LAK predicts that La3Pd4 [R-3] (r2SCAN structure) has a ⟨vF⟩ of 3.25 ×10⁵ m/s.
HSE gives BaSn5 [P6/mmm] (r2SCAN structure) a ⟨vF⟩ of 12.1 ×10⁵ m/s.
LAK gives CaPtAl [Pnma] (r2SCAN structure, axes b < a < c) a ⟨vF⟩ of 5.81 ×10⁵ m/s.
r²SCAN predicts that SrNb4O6 [P4/mmm] (r2SCAN structure) has a ⟨vF⟩ of 4.99 ×10⁵ m/s.
GGA-PBEsol gives L12 Pt3Zn [Pm-3m] (r2SCAN structure) a ⟨vF⟩ of 5.67 ×10⁵ m/s.
HSE predicts that Y3Ni4B4C3 [I4/mmm] (r2SCAN structure) has a ⟨vF⟩ of 5.04 ×10⁵ m/s.
LAK predicts that Rh3Ga5 [P-1] (r2SCAN structure, axes a < b < c) has a ⟨vF⟩ of 3.38 ×10⁵ m/s.
HSE gives YNiGe [Pnma] (r2SCAN structure, axes b < a < c) a ⟨vF⟩ of 5.46 ×10⁵ m/s.
LAK gives RhSn4 [I41/acd] (r2SCAN structure) a ⟨vF⟩ of 7.46 ×10⁵ m/s.
GGA-PBEsol predicts that C14 WBe2 [P63/mmc] (r2SCAN structure) has a ⟨vF⟩ of 4.06 ×10⁵ m/s.
LAK predicts that rutile-type IrO2 (r2SCAN structure) has a ⟨vF⟩ of 3.69 ×10⁵ m/s.
r²SCAN gives Li2PtIn [F-43m] (r2SCAN structure) a ⟨vF⟩ of 10.0 ×10⁵ m/s.
HSE gives CsCl-type YAu (r2SCAN structure) a ⟨vF⟩ of 8.65 ×10⁵ m/s.
HSE predicts that La5B2N6 [C2/m] (r2SCAN structure, axes b < c < a) has a ⟨vF⟩ of 6.06 ×10⁵ m/s.
LAK gives NaPb3 [Pm-3m] (r2SCAN structure) a ⟨vF⟩ of 10.8 ×10⁵ m/s.
HSE predicts that LuPtSn [P-62m] (r2SCAN structure) has a ⟨vF⟩ of 6.54 ×10⁵ m/s.